1. Ta3MoW4 in P4/mmm: DFT-r2SCAN mass density 17.26 g/cc, average nearest-neighbor distance ⟨d$_{NN}$⟩ 2.767 Å, a-axis lattice constant 3.203 Å, c-axis lattice parameter 12.88 Å, average distance from the Mo site to its 8 nearest neighbors 2.745 Å
2. tetragonal CaAg$_2$Se$_2$ in I4/mmm: MS0 optical transition energy (median) 3.781 eV
3. tetragonal KLiS in P4/nmm: TASK calculated smallest direct gap 5.995 eV
4. hexagonal MgPbSSe in P-6m2: DFT (LDA) heat of formation -0.9 eV per atom
5. trigonal CdHgZn$_4$Se$_6$ in P3m1: DFT-HSE06 calculated smallest direct gap 1.163 eV
6. hexagonal CaNbB$_4$ in P6/mmm: WC mean atomic volume 10 Å³/atom
7. InGdPtGe2 in I-4m2: DFT-r2SCAN elastic tensor component C$_{44}$ -7.17 GPa, maximum spin magnetic moment on a single atom 7.123 μB
8. tetragonal Ac$_2$NOBr in I-4m2: DFT (LDA) mean atomic volume 23 Å³/atom
9. LaPtP in P-6m2: DFT-PBEsol mean atomic volume 21 Å³/atom
10. trigonal In$_7$Sn$_2$ in P-31m, +0.8% biaxial strain in the (11-20) plane: HSE12s mean atomic volume 27 Å³/atom
11. monoclinic MgCd$_2$HgS$_4$ in Pm, -2.4% uniaxial strain along [001]: DFT-PBEsol frequency of the lowest Γ-point optical mode (negative values denote imaginary frequencies) 30.12 cm-1
12. cubic MgTiRhGa in F-43m: DFT (LDA) calculated smallest direct gap 1.250 eV
13. orthorhombic Hg$_3$PbS$_3$Te in Pmn2$_1$: DFT-HSE06 mean atomic volume 29 Å³/atom
14. Ti2PtPdGa2 in P-6m2, at 8 GPa: WC density of states N(E) averaged over approximately E$_F$ ± 0.2 eV 0.595 states/eV per atom
15. trigonal Hf$_3$ZrSe$_5$Te$_3$ in P3m1, on the lattice of Hf3TiSe5Te3: r²SCAN+rVV10 average nearest-neighbor distance ⟨d$_{NN}$⟩ 2.733 Å, average distance from the Zr site to its 6 nearest neighbors 2.778 Å
16. tetragonal ordered Sn$_{0.75}$Si$_{0.25}$O$_2$ in P-4m2, at 2.5 GPa: HSE06+BSE BSE refractive index at 589 nm 1.909
17. HfTaTi2N4 in Pmmm: PET-MAD-S 1.6 (machine-learned potential) (remark: without LO-TO splitting) highest Γ-point phonon frequency 595 cm-1
18. cubic NbNiCuAl in F-43m, on the lattice of ZrNiCuAl: mBEEF density of states N(E) averaged over approximately E$_F$ ± 0.2 eV 0.527 states/eV per atom, Fermi-surface average of v$_F$ 3.874 10⁵ m/s, maximum spin magnetic moment on a single atom 0.001 μB
19. rhombohedral Mg$_4$ZnS$_3$Se$_2$ in R3m: TM calculated band gap 2.4 eV
20. orthorhombic NbVN$_2$ in Imm2, +2.4% uniaxial strain along [001]: SevenNet-l3i5 (machine-learned potential) E(ε) − E(0) 4.416 meV/atom, uniaxial stress σ (positive in tension) 5.862 GPa
21. ZnSnSb2 in I-42d, +1.5% biaxial strain in the (110) plane: optB88-vdW mean atomic volume 33 Å³/atom
22. Cd2SrWO6 in C2/m: DFT-r2SCAN calculated smallest direct gap 2.437 eV
23. trigonal SrPtTeO$_6$ in P312, -3% biaxial strain in the (0001) plane: r²SCAN+D3(BJ) calculated band gap 3.1 eV
24. Ca2HfZrGe2O10 in P-1: DFT (LDA) (remark: doubtful: it includes the strain energy of another functional's geometry) mixing enthalpy with respect to C2/c CaHfGeO$_5$ and C2/c CaZrGeO$_5$ -4.428 meV/atom